DFT results

HSE06-D3(BJ)//r2SCAN+rVV10 with a ωB97M-V cluster correction predicts that the etch step (*O)SiCl3 + HCl(g) → *OH + SiCl4(g) (HCl breaking the last Si-O back bond; once the site has reacted with 1 HCl) on α-quartz SiO2(0001) with a silanol number of 9.7 OH/nm² (all geminal) (supercell cross-section 1.44 nm²) (remark: not checked against measurements) has an E_ads = E(surface + reactant) − E(surface) − E(reactant) of -0.34 eV, an overall reaction energy (isolated reactants to isolated products) of 0.11 eV, a reaction energy from separated reactants to adsorbed products of -0.45 eV and an energy required to desorb the volatile reaction product of 0.56 eV.